Calculated properties

Within SevenNet-l3i5 (machine-learned potential), Ta8Re (space group I4/mmm) is found to have a lowest optical phonon frequency at Γ (imaginary shown as negative) of 67.65 1/cm.

Within WC, Ba2SrScO6 (space group Fm-3m) (at 6 GPa) is found to have a DOS near E<sub>F</sub> (about ±0.2 eV) of 1.410 states/eV per atom.

Within PBEsol, SbInF<sub>6</sub> (space group R-3) ((0001) in-plane biaxial strain of -0.75%) (remark: doubtful) is found to have a m<sub>e</sub>* of 0.65 m_0.

Within HSE06+D3, CdI2-type nickel(IV) oxide (uniaxially strained by -1.5% along [0001]) is found to have a lattice parameter a of 2.762 Å, a crystal density of 5.043 g/cc, a mean nearest-neighbor separation of 1.846 Å, a shortest bond length from O to its first coordination sphere of 1.846 Å and a maximum first-shell bond length around oxygen of 1.846 Å.

Co<sub>2</sub>Mo<sub>2</sub>Si<sub>3</sub>Ge (space group P4mm) was studied in LDA, where its average volume per atom equals 12.2 Å³ per atom.

Within r2SCAN+D3(BJ), MgGe2ZnO4 (space group Pmm2) is found to have an average volume per atom of 11.6 Å³ per atom.

Ca5Pb4Al (space group P4/mmm) (at 0.5 GPa) was studied in PBEsol, where its DOS near E<sub>F</sub> (about ±0.2 eV) equals 0.389 states/eV per atom.

CaNiCl<sub>4</sub> (space group I4/mcm) was studied in optPBE-vdW, where its average volume per atom equals 22.6 Å³ per atom.